According to r2SCAN+rVV10, a surface Al atom (bonded to 3 O, and to Cl of the adsorbate; 0.6 Å above the adsorbate-free surface's top heavy atom) beside reacted HCl (split into Cl (on Al) and H (on O)) on pristine (0001) facet of α-phase Al2O3 (adsorbate coverage of 0.73 per nm²) (remark: other products may be lower) has an Al-O bond length (min) of 1.72 Å, a length of the longest aluminum–oxygen bond of 1.87 Å and an Al–Cl bond length to the adsorbate of 2.12 Å.